Simulation summary

CuO₂Ti₄ (space group Cmcm, No. 63) by r²SCAN → real part of the dielectric function at 633 nm 0.45, imaginary part of the relative permittivity at 633 nm 21
AgPd₁₄Zr (space group P4/mmm, No. 123) by r²SCAN → intraband plasma frequency 4.39 eV, rms electron group velocity at E_F 3.49 ×10⁵ m/s, ρλ 10.7 ×10⁻¹⁶ Ω m², smallest intraband plasma frequency 3.78 eV, largest principal plasma frequency 4.67 eV, ρλ product along the best axis 9.84 ×10⁻¹⁶ Ω m²
La5ScAg4 (space group P4/mmm) by r²SCAN (remark: metallic, and in good metals electrons carry most of the heat) → Pugh's ductility index (B/G) 2.72, speed of sound (longitudinal) 3.31 km/s, transverse sound velocity 1.64 km/s, mean sound velocity v_m 1.84 km/s, Θ_D 180 K, minimal lattice thermal conductivity (k_min) 0.39 W/(m K)
CoZn₄ (space group I4/mmm, No. 139) by r²SCAN → worst-axis ρ_0λ 25.5 ×10⁻¹⁶ Ω m²
Ba₃I₂Tl (space group Immm, No. 71) by r²SCAN+rVV10 → E_f -1.3 eV per atom
AgH₂I₃ (space group P1̄, No. 2) by r²SCAN+rVV10 → E_f -0.1 eV per atom
Cl₈Li₂NpPb (space group P1̄, No. 2) by r²SCAN+U → net spin moment 0.2 μB per atom
Ga₃NiRh₄ (space group Pmmm, No. 47) by r²SCAN → ⟨V_Bader⟩(Ni) 10.6 Å³, ⟨V_Bader⟩(Rh) 15.9 Å³, ⟨V_Bader⟩(Ga) 10.6 Å³
InO₆Pd₃ (space group Cmmm, No. 65) by r²SCAN → principal EFG component V_zz at the In site 7.12 ×10²¹ V/m², quadrupole asymmetry parameter for indium 0.60, absolute value of eQV_zz/h at the indium nucleus 133 MHz, highest In NQR frequency 21.5 MHz
B₅Ir₃Mo₂ (space group Imm2, No. 44) by r²SCAN → elastic constant C44 200 GPa, elastic constant C55 159 GPa, elastic constant C66 186 GPa
C₂₆H₃₂N₂O₁₃ (space group C2, No. 5) by r²SCAN + spin-orbit coupling → bandgap (r2SCAN, SOC included) 3.73 eV
TiFeCo4 (space group F-43m) by r²SCAN → mean atomic volume 12 Å³ per atom
F₄HgRa (space group C2/c, No. 15) by r²SCAN → Hg 5d orbital occupancy per atom 9.9, barycentre of the filled part of the Hg 5d band referenced to the valence band edge E_v -3.94 eV, F 2p orbital occupancy per atom 5.8, barycentre of the filled part of the F 2p band referenced to the valence band edge E_v -2.06 eV
Ru₂ScW (space group P4/mmm, No. 123) by r²SCAN → lightness (L*) 81, redness (a*) -1, b* 5, C* value in CIELAB color space 5
CH3NdO7S (space group P41) by r²SCAN+rVV10 → in-plane (ab) hole effective mass 6.0 m_0, hole eff. mass (c direction) 2.5 m_0
Ge₄Ir₂Y₃ (space group C2/m, No. 12) by r²SCAN → worst-axis ρ_0λ 38.8 ×10⁻¹⁶ Ω m²
Au₃Sn₄U₃ (space group I4̄3d, No. 220) by r²SCAN → density of states at the Fermi level 0.59 per eV per atom
In₇Ir₃ (space group Im3̄m, No. 229), 193Ir Mössbauer effect by r²SCAN → Ir IS vs. Ir metal -0.54 mm/s
CaNi4Ge6 (space group I-42m) by r²SCAN → elastic constant C11 179 GPa, elastic constant C12 79.2 GPa, elastic constant C13 74.5 GPa, elastic constant C33 201 GPa, elastic constant C44 49.9 GPa, elastic constant C66 25.6 GPa
CeCr₄S₈ (space group R3̄m, No. 166) by r²SCAN → hull distance 43 meV/atom, atomization energy per atom 4.43 eV per atom, ρ 3.82 g/cm^3
AcAgO₂ (space group P6₃/mmc, No. 194) by r²SCAN → m_e* 0.66 m_0
RbSe₅U₂ (space group Immm, No. 71) by r²SCAN+rVV10 → net spin moment 0.0 μB per atom
AuCr₂V₃ (space group P4/mmm, No. 123) by r²SCAN → average spin moment per Cr atom including induced moments 1.84 Bohr magnetons
CaCuF₆Pd (space group P4₂nm, No. 102) by r²SCAN → splitting between the top valence band and the next same-spin band 0.58 eV
BaLiO₈Ru₂ (space group C2/m, No. 12) by HSE → size of the largest magnetic moment inside any ruthenium atomic sphere 0.61 Bohr magnetons, size of the largest magnetic moment inside any oxygen atomic sphere 0.13 Bohr magnetons
Ge₄Ir₃Ni (space group Pm, No. 6) by r²SCAN → ⟨V_Bader⟩(Ni) 12.2 Å³, ⟨V_Bader⟩(Ir) 18.5 Å³, ⟨V_Bader⟩(Ge) 13.3 Å³
SeY₂ (space group P3̄m1, No. 164) by r²SCAN+rVV10 → bulk modulus B_0 62 GPa
AgHSe (space group Ama2, No. 40) by HSE → calculated band gap E_g 1.3 eV
calcium hydride iodide (CaHI) (space group P4/nmm, No. 129) by r²SCAN+rVV10 → ⟨V_Bader⟩(Ca) 13.9 Å³, ⟨V_Bader⟩(H) 11.1 Å³, ⟨V_Bader⟩(I) 45.3 Å³
F₇FrTl₂ (space group Cmmm, No. 65) by r²SCAN shifted to the HSE06 gap → real part of the refractive index for E ∥ a at 589 nm 1.68, refractive index at 589 nm for light polarized along b 1.66, refractive index n_c at 589 nm 1.65
CuPdScSn (space group F4̄3m, No. 216) by r²SCAN → imaginary part of the interband dielectric function at 0.5 eV 23, imaginary part of the interband dielectric function at 0.75 eV 14, imaginary part of the interband dielectric function at 1 eV 10, imaginary part of the interband dielectric function at 1.25 eV 11, imaginary part of the interband dielectric function at 1.5 eV 25, imaginary part of the interband dielectric function at 2 eV 22
CuGeSe₄Zn₂ (space group I4̄2m, No. 121) by r²SCAN → lightness (L*) 56, redness (a*) 4, b* -5, C* value in CIELAB color space 6